Computed values

r2SCAN, with independent particles gives TaW2GeSi5 [P4/nmm] an Im(ñ) of the film at 365 nm of 2.48 and a n (film, λ = 365 nm) of 4.06.
r2SCAN, with independent particles gives Sc5MgOs4 [P4/m] an Im(ñ) of the film at 365 nm of 2.72 and a n (film, λ = 365 nm) of 3.37.
r2SCAN+U, with independent particles predicts that CuPd3O4 [Cmmm] has an Im(ñ) of the film at 365 nm of 1.69 and a n (film, λ = 365 nm) of 2.30.
r2SCAN, with independent particles predicts that RhOs3SrB4 [#3] has an Im(ñ) of the film at 365 nm of 2.37 and a n (film, λ = 365 nm) of 3.13.
r2SCAN+rVV10 with the gap of HSE06, with independent particles gives RhAsSe [#29] an Im(ñ) of the film at 365 nm of 3.09 and a n (film, λ = 365 nm) of 3.94.
r2SCAN, with independent particles gives CsBa2Pd2Si15 [I-4] an Im(ñ) of the film at 365 nm of 2.73 and a n (film, λ = 365 nm) of 3.69.
r2SCAN, with independent particles gives TiRe4N3 [P-6m2] an Im(ñ) of the film at 365 nm of 2.56 and a n (film, λ = 365 nm) of 3.93.
r2SCAN, with independent particles gives AuSi [#51] an Im(ñ) of the film at 365 nm of 1.98 and a n (film, λ = 365 nm) of 3.45.
r2SCAN with the gap of HSE06, with independent particles gives NiCoTiScAs2 [#160] an Im(ñ) of the film at 365 nm of 2.95 and a n (film, λ = 365 nm) of 3.92.
r2SCAN, with independent particles predicts that ReB2-type MnB2 [#194] has an Im(ñ) of the film at 365 nm of 3.06 and a n (film, λ = 365 nm) of 3.68.
r2SCAN, with independent particles predicts that AlRhRuZr [#186] has an Im(ñ) of the film at 365 nm of 2.72 and a n (film, λ = 365 nm) of 2.75.
r2SCAN+U with the gap of HSE06, with independent particles gives La3WO7 [P21/m] an Im(ñ) of the film at 365 nm of 0.05 and a n (film, λ = 365 nm) of 2.39.